Simulation summary

Calculations on SiH2(NHtBu)2 adsorbed on bare W(110) (non-dissociative adsorption, θ = 0.67 nm⁻²) with vdW-DF2 yield a shortest bond from adsorbate Si to surface W of 2.63 Å.
With r2SCAN+rVV10, we obtain for SiH₄ on the W-ended clean WC(0001) slab (non-dissociative adsorption, θ = 1.14 nm⁻²) (remark: at best metastable, as a reacted form is lower in r2SCAN+rVV10) a shortest bond from adsorbate Si to surface W of 2.54 Å, a shortest bond from adsorbate H to surface W of 1.84 Å and a largest change in d(Si–H) from the free to the adsorbed molecule of 0.243 Å.